Computed values

AgIn [Pmma] | PET-OMAD-S (machine-learned potential) | formation energy 0.00 eV/atom
MgPd₃Cu₂ [P3̄m1] | DFT (r2SCAN) | formation energy -0.38 eV/atom
NaAuTe [F4̄3m] | hybrid DFT (HSE06) | formation energy -0.56 eV/atom
ordered Mg₀.₂₅Cd₀.₂₅Zn₀.₅Te₀.₇₅Se₀.₂₅ [Cm] | DFT (r2SCAN) | formation energy -0.74 eV/atom
Ge4P5N3 [R3] | DFT (PBEsol) | formation energy 0.17 eV/atom
Rh₂Au₃ [I4/mmm] | hybrid DFT (HSE06) (remark: doubtful) | formation energy 0.15 eV/atom
MgScIrRh [F-43m] | SevenNet-l3i5 (machine-learned potential) | formation energy -0.78 eV/atom
BaHf₂As₂ [I4/mmm] | PET-MAD-S 1.6 (machine-learned potential) | formation energy -0.97 eV/atom
Pb2HfO4 [P42/mbc] | r2SCAN+rVV10 | formation energy -2.36 eV/atom
Z-phase TaCrN [P4/nmm] | hybrid DFT (HSE06) | formation energy -0.55 eV/atom
Sc2RuPt [P4/mmm] | PET-OMat-S (machine-learned potential) | formation energy -0.94 eV/atom
CaCu₄Sn [F4̄3m] | DFT (r2SCAN) | formation energy -0.21 eV/atom